Simulation summary

With PET-OMat-S (machine-learned potential), we obtain for MoNi₆Al (P4/mmm) a single-crystal elastic constant C44 of 127.7 GPa, a Poisson's ratio (Voigt–Reuss–Hill average) of 0.295, a longitudinal acoustic velocity (polycrystalline average) of 6.164 km/s, a speed of sound (shear waves, polycrystal) of 3.323 km/s and a Θ_D (elastic) of 488.6 K.
With PET-OMAD-S (machine-learned potential), we obtain for Ga₂BAs₃ (P3m1) a single-crystal elastic constant C44 of 41.42 GPa, a Poisson's ratio (Voigt–Reuss–Hill average) of 0.259, an empirically estimated Vickers hardness of 6.950 GPa, a longitudinal acoustic velocity (polycrystalline average) of 5.160 km/s, a speed of sound (shear waves, polycrystal) of 2.945 km/s and a Θ_D (elastic) of 361.6 K.
Calculations on CaAuAs (P6₃mc) with PET-OMAD-S (machine-learned potential) yield a single-crystal elastic constant C44 of 25.43 GPa, a Poisson's ratio (Voigt–Reuss–Hill average) of 0.284, a longitudinal acoustic velocity (polycrystalline average) of 3.645 km/s, a speed of sound (shear waves, polycrystal) of 2.003 km/s and a Θ_D (elastic) of 238.1 K.
With MACE-MPA-0 (machine-learned potential), we obtain for Ti₄Ir (I4/m) a single-crystal elastic constant C44 of 64.13 GPa, a Poisson's ratio (Voigt–Reuss–Hill average) of 0.352, a longitudinal acoustic velocity (polycrystalline average) of 5.396 km/s, a speed of sound (shear waves, polycrystal) of 2.578 km/s and a Θ_D (elastic) of 342.1 K.